DFT results

compound, space group, case, method, remark, "E_rel (reference: R-3m ordering, 25% unlike pairs) [meV/atom]"
rhombohedral PtSSe, R3m, "50% unlike-species pairs, R3m ordering", HSE06+D3(BJ), doubtful: it includes the strain energy of another functional's geometry, -1.288